Calculated properties

formula & case & functional & remark & result \\
\hline
In–P bond cleavage in InCl2(H2O)-PH2 (a cluster model of InP) by HF in aqueous solution & 3 additional explicit H₂O, etchant at 1 mol L⁻¹, path starting with binding of the new group at the metal center & ωB97M-V/SMD//B3LYP-D4 & this method missed its lab check; includes the metal's uptake of water; the metal may hold too few waters & ΔG(TS1) vs. separated reactants (H transfer, 25 °C) 61.0 kJ mol⁻¹; Gibbs energy of I1 relative to the free reactants, with the bond whole and no new non-water group on the metal, at 25 °C 8.3 kJ mol⁻¹ \\
aqueous-phase oxidation of the silicon–germanium bond in SiH3-GeH3 (a model cluster for SiGe) using H2O2 as the oxidant along with HF & 3 extra waters included explicitly, relative to the preassociated etchant at 1 M, multistep oxidation path & PBE0-D3(BJ)/SMD//B3LYP-D4 & this method missed its lab check; in ωB97M-V/SMD it lies below a neighboring minimum, so is no barrier from that side & free energy of TS1 with respect to the isolated reactants at 25 °C (Si–O formation with 4 H transfers) 91.5 kJ mol⁻¹ \\
wet-etch step in which aqueous HCl breaks the In-O bond of In(OH)2(H2O)-OSn(OH)3 (cluster model of an IGZO- or ITO-type oxide of In, Ga, Zn or Sn) & route starting with metal binding of the new group, in 1 M pre-associated etchant with 3 extra explicit solvent waters & ωB97M-V/SMD//B3LYP-D4 & this method missed its lab check; includes the metal's uptake of water; the metal may hold too few waters; forms with a further bridge, which can be much lower, were left out & first transition-state free energy referenced to the reactants at infinite separation (indium–chlorine bond formation, 25 °C) -108.2 kJ mol⁻¹; Gibbs energy ΔG of the post-reactive complex relative to the reactants at infinite separation (25 °C) -128.8 kJ mol⁻¹ \\
aqueous scission of the aluminum–nitrogen bond in Al(OH)2(H2O)-NHAl(OH)2(H2O) (a molecular model for AlN) by HF in the presence of H3O⁺ & route starting with metal binding of the new group, in 1 M pre-associated etchant with 3 extra explicit solvent waters & ωB97M-V/SMD//B3LYP-D4 & this method missed its lab check; includes the metal's uptake of water; the metal may hold too few waters; forms with a further bridge, which can be much lower, were left out & first transition-state free energy referenced to the reactants at infinite separation (aluminum–fluorine bond formation, 25 °C) -50.1 kJ mol⁻¹; Gibbs energy ΔG of the post-reactive complex relative to the reactants at infinite separation (25 °C) -150.1 kJ mol⁻¹ \\
NH4⁺-assisted Ga–O cleavage by aqueous HF2⁻ in the Ga(OH)2(H2O)-OGa(OH)2(H2O) model of Ga2O3 & route starting with metal binding of the new group, in 1 M pre-associated etchant with 3 extra explicit solvent waters & ωB97M-V/C-PCM//B3LYP-D4 & this method missed its lab check; includes the metal's uptake of water; the metal may hold too few waters; forms with a further bridge, which can be much lower, were left out & first transition-state free energy referenced to the reactants at infinite separation (gallium–fluorine bond formation, 25 °C) -15.2 kJ mol⁻¹; G(first intermediate) − G(separated reactants) at 25 °C (intermediate with the bond intact and a new non-water group on the metal) -46.6 kJ mol⁻¹; ΔG‡ of TS2 (Ga–F bond making with H transfer, 25 °C) measured from the separated reactants -33.6 kJ mol⁻¹ \\
borosilicate glass B-O scission by H2PO4⁻ (aqueous, cluster model BF2-OSi(OH)3) & 3 additional explicit H₂O, etchant at 1 mol L⁻¹, associative reaction path & LC-ωPBE-D3(BJ)/SMD//B3LYP-D4 & this method missed its lab check; no saddle was found, so a constrained structure stands in for it & first transition-state free energy referenced to the reactants at infinite separation (boron–oxygen bond formation, 25 °C) 9.9 kJ mol⁻¹; ΔG_TS2 (B-O breaking + 2 H transfers, T = 25 °C, relative to the free reactants) 13.3 kJ mol⁻¹ \\
Al–O bond cleavage in AlF2(H2O)-OAl(OH)2(H2O) (a cluster model of Al2O3) by HCl in aqueous solution & route starting with metal binding of the new group, in 1 M pre-associated etchant with 3 extra explicit solvent waters & PBE0-D3(BJ)/SMD//B3LYP-D4 & this method missed its lab check; includes the metal's uptake of water; the metal may hold too few waters; forms with a further bridge, which can be much lower, were left out & first transition-state free energy referenced to the reactants at infinite separation (aluminum–chlorine bond formation, 25 °C) -14.1 kJ mol⁻¹; G_rel of the intermediate after coordination of a new non-water ligand to the metal and before bond cleavage (25 °C, reference: separated reactants) -24.6 kJ mol⁻¹; Gibbs energy ΔG of the post-reactive complex relative to the reactants at infinite separation (25 °C) -18.3 kJ mol⁻¹ \\
Si-H bond cleavage in Si(GeH3)3-H (SiGe cluster model) by aqueous NH2O⁻ & 3 additional explicit H₂O, etchant at 1 mol L⁻¹, associative reaction path & ωB97M-V/SMD//B3LYP-D4 & this method missed its lab check; the vibrations don't confirm a saddle & first transition-state free energy referenced to the reactants at infinite separation (silicon–oxygen bond formation, 25 °C) 32.7 kJ mol⁻¹ \\
the aqueous cleavage of the Si-Si bond of SiH(SiH3)2-SiH3 (a cluster model of silicon) by water & 6 further explicit waters, in pure water, associative path & PBE0-D3(BJ)/SMD//B3LYP-D4 & this method missed its lab check; in ωB97M-V/SMD it lies below a neighboring minimum, so is no barrier from that side & free energy of TS1 with respect to the isolated reactants at 25 °C (Si–O formation with 2 H transfers) 99.3 kJ mol⁻¹ \\
aqueous SiF3-OSiH3 + HF2⁻ reaction (Si–O cleavage, SiO2 cluster model) & 3 additional explicit H₂O, etchant at 1 mol L⁻¹, associative reaction path & DLPNO-CCSD(T)/CBS//B3LYP-D4 plus ωB97M-V/SMD solvation & this method missed its lab check & ΔG‡(TS1) vs. separated reactants (Si–F formation + H transfer, 25 °C) 24.0 kJ mol⁻¹ \\
aqueous SiF3-OSiH3 + OH⁻ reaction (Si–O cleavage, SiO2 cluster model) & 2 additional explicit H₂O, etchant at 1 mol L⁻¹, associative reaction path & PBE0-D3(BJ)/SMD//B3LYP-D4 & this method missed its lab check; no saddle was found, so a constrained structure stands in for it & ΔG‡(TS1) vs. separated reactants (Si–O formation + H transfer, 25 °C) 33.7 kJ mol⁻¹ \\
Si–H bond scission by F⁻(aq) in the silicon model cluster SiH(SiH3)F–H & 3 additional explicit H₂O, etchant at 1 mol L⁻¹, associative reaction path & r2SCAN-D4/SMD//B3LYP-D4 & this method missed its lab check; no saddle was found, so a constrained structure stands in for it & first transition-state free energy referenced to the reactants at infinite separation (silicon–fluorine bond formation, 25 °C) 28.9 kJ mol⁻¹ \\
hydrolysis of the Si–N bond in the SiCN cluster model SiF3-NHCH3 by H2O in aqueous solution & 3 additional explicit water molecules, pure water, associative mechanism & r2SCAN-D4/SMD//B3LYP-D4 & this method missed its lab check; in ωB97M-V/SMD it lies below a neighboring minimum, so is no barrier from that side & first transition-state free energy referenced to the reactants at infinite separation (silicon–oxygen bond formation, 25 °C) 22.2 kJ mol⁻¹; ΔG(separated reactants → TS3) at 25 °C with 2 H transfers in TS3 -2.2 kJ mol⁻¹ \\
Zr–O bond cleavage in Zr(OH)3-OZr(OH)3 (a cluster model of ZrO2) by H3PO4 in aqueous solution & 1 further explicit water, [etchant] = 1 M, path with the metal binding the incoming group first & PBE0-D3(BJ)/SMD//B3LYP-D4 & this method missed its lab check; in ωB97M-V/SMD it lies below a neighboring minimum, so is no barrier from that side; includes the metal's uptake of water; the metal may hold too few waters; forms with a further bridge, which can be much lower, were left out & first transition-state free energy referenced to the reactants at infinite separation (zirconium–oxygen bond formation, 25 °C) -45.0 kJ mol⁻¹ \\
aqueous scission of the silicon–oxygen bond in Si(OH)2F-OSiH3 (a molecular model for SiO2) by H3PO4 in the presence of H3O⁺ & 1 M pre-complexed etchant, +3 explicit H2O, associative route & ωB97M-V/SMD//B3LYP-D4 & this method missed its lab check & first transition-state free energy referenced to the reactants at infinite separation (silicon–oxygen bond formation, 25 °C) 47.6 kJ mol⁻¹; Gibbs energy change from the separated reactants to the first intermediate (adduct) at 25 °C 31.4 kJ mol⁻¹; relative free energy at 25 °C of the adduct formed as the second intermediate, with the sum of the isolated reactants set to zero 73.3 kJ mol⁻¹; Gibbs energy ΔG of the post-reactive complex relative to the reactants at infinite separation (25 °C) 38.5 kJ mol⁻¹ \\